tetragonal NaLi3Be4Sb4 [I4mm]; HSE; ΔH_mix relative to NaBeSb (P4/nmm) and LiBeSb (P4/nmm): 15.43 meV per atom
tetragonal NaLiBe2Sb2 [P4mm]; GGA-PBEsol; ΔH_mix relative to NaBeSb (P4/nmm) and LiBeSb (P4/nmm): 18.02 meV per atom